amorphous W80O20, melt-quenched, atoms at rest | PBEsol + Kubo-Greenwood (remark: the same calculation in r2SCAN missed its lab check on glasses; a learned potential made the glass) | residual electrical resistivity 165 μΩ cm
orthorhombic Si<sub>2</sub>Zr [Cmcm, No. 63], randomly located zirconium vacancy defects (V_Zr), concentration 18% on the zirconium sublattice, 5.9 per 100 sites overall, frozen ions, orientationally averaged | r2SCAN + Kubo-Greenwood on PBEsol geometries (remark: not checked against measurements) | residual electrical resistivity 142 μΩ cm | ratio of residual resistivity ρ<sub>0</sub> to defect content 24 μΩ cm per % of sites
cubic CoSi<sub>2</sub> [Fm-3m, No. 225], random substitution of silicon by germanium, concentration 9% on the silicon sublattice, 5.8 per 100 sites overall, frozen ions, orientationally averaged | r2SCAN + Kubo-Greenwood on PBEsol geometries (remark: not checked against measurements; the extrapolation to zero broadening is over 20% unsure; may be somewhat high, as the method gives the perfect crystal a resistivity too) | residual electrical resistivity 1.4 μΩ cm | ratio of residual resistivity ρ<sub>0</sub> to defect content 0.24 μΩ cm per % of sites
orthorhombic PtSi [Pnma, No. 62], antisite mixing between the sublattices, degree of long-range order η = 0.90, 1 for perfect order, 0 for a random alloy, no lattice vibrations, isotropic average | r2SCAN + Kubo-Greenwood on PBEsol geometries (remark: not checked against measurements; the perfect host distorts too; part may come from the host's own distortion) | residual electrical resistivity 120 μΩ cm